Task: estimate the PBEsol on HSE06 geometries result for an aluminum atom occupying a titanium lattice site complexed with an interstitial hydrogen atom (Al(Ti)–Hᵢ) in rutile TiO₂ (P4₂/mnm) (charge +1, spin 1/2, about C1 symmetry, nucleus: O with 3 Ti at 1.90 to 2.12 Å, 2.73 Å from the atom with the most spin).
Answer: ¹⁷O hyperfine coupling (A_xx + A_yy + A_zz)/3 -3.75 MHz, axial component of the ¹⁷O hyperfine tensor, (A∥ − A_iso)/2 -6.10 MHz and local spin population from Voronoi analysis 0.038 electrons

Q: What does HSE06 on r2SCAN geometries give for a Ga atom (bonded to 4 O; 3.70 Å from the defect) at an O vacancy (charge 0; the missing O was bonded to 1 In and 2 Zn; nearest metals Zn at 1.8 Å, In at 1.8 Å, Zn at 1.8 Å, In at 3.4 Å and In at 3.4 Å) in amorphous phase of In-Ga-Zn-O with 1:3:2 cation stoichiometry (remark: such values missed their lab check; a learned potential made the glass)?
A: The gallium-71 quadrupolar coupling C_Q is 27.6 MHz.

Q: What does r2SCAN+rVV10 give for P21/c HfO₂ with La on 12.5% of the cation sublattice and compensating vacancies on 3.12% of the O sublattice, the dopants filling neighbouring cation planes in sequence, perpendicular to the a axis of the polar phase (no applied stress or strain, modeled with a Hf₂₈La₄O₆₂ cell)?
A: The density (ρ) is 9.560 g cm⁻³ and the effective polar phonon frequency is 311 cm-1.

Task: estimate the ωB97M-V/SMD//B3LYP-D4 result for the aqueous oxidation of the Si-As bond of SiF3-AsH2 (a cluster model of arsenic-doped silicon) by H2O2 (microsolvated by 3 additional H2O, c(etchant) = 1 mol/L, oxidation in multiple steps) (remark: this method missed its lab check).
Answer: electronic energy of the reactant complex relative to the isolated reactants -21.3 kJ/mol, E_elec rel. to isolated reactants (TS1, Si-O formation/H transfer) -12.6 kJ/mol, electronic energy of INT (adduct) relative to infinitely separated reactants -23.2 kJ/mol, relative electronic energy of TS2 (As-O forming, Si-As breaking, O-O breaking, H transfer) vs. separated reactants 15.0 kJ/mol and ΔE_elec of the product complex vs. separated reactants -448.0 kJ/mol